Simulation summary

Task: estimate the DFT (PBEsol) result for cubic SnNiRhMn (space group F$\bar{4}$3m) (under 15 GPa).
Answer: net magnetic moment μ 1.02 Bohr magnetons per atom
As measured, SnNiRhMn (L2_1 Heusler, Fm-3m) at ambient pressure has a saturation moment per atom of 1.01 μB.

Q: What does PBE+U give for orthorhombic CoAg$_{2}$KO$_{3}$ (space group Pnma)?
A: The net magnetic moment μ is 0.00 Bohr magnetons per atom.

Task: estimate the vdW-DF-C09 result for monoclinic HFeO$_{2}$ (space group Cm).
Answer: net magnetic moment μ 0.00 Bohr magnetons per atom

Task: estimate the DFT (PBE) result for Sr3Mg2Ni8Sn (space group C2/m).
Answer: net magnetic moment μ 0.00 Bohr magnetons per atom